formula  case  method  remark  result
gaseous SiH2Cl2  name: dichlorosilane (DCS)  ωB97M-V//ωB97X-D3(BJ)  -  vertical ionization energy 11.60 eV; adiabatic ionization energy 11.23 eV; adiabatic electron affinity 0.25 eV
solid W(acac)(OMe)3O  molecular solid, P21/c, 4 f.u. per primitive cell  rev-vdW-DF2  this method missed its lab check on differences between like compounds; this functional's sublimation energies depend on the pseudopotentials  static sublimation energy (no vibrations) 125.6 kJ/mol; sublimation enthalpy at 298 K 120.3 kJ/mol; energy to separate the crystal into unrelaxed molecules 135.8 kJ/mol; energy change of a free molecule on relaxing from its shape in the crystal -10.2 kJ/mol
h-BN-like AlN with 33.3% In substitution on the cation sublattice, layers constrained to be planar  in-plane lattice fixed to that of wurtzite (0001) at +1% biaxial strain, one Al₃₂In₁₆N₄₈ special quasirandom structure  PBEsol  not checked against measurements  energy relative to the wurtzite film 429.3 meV per formula unit
Hf₀.₅Zr₀.₅O₂:Ba (3.12 cat%) in the monoclinic P21/c phase with compensating V_O on 1.56% of sites  epitaxially strained to the (001) plane of the polar phase at 0% biaxial strain, in its own lowest-energy orientation, single Zr₁₆Hf₁₅BaO₆₃ SQS  LDA  not checked against measurements  shortest edge of the pseudocubic cell 4.999 Å; middle edge of the pseudocubic cell 5.217 Å; longest edge of the pseudocubic cell 5.229 Å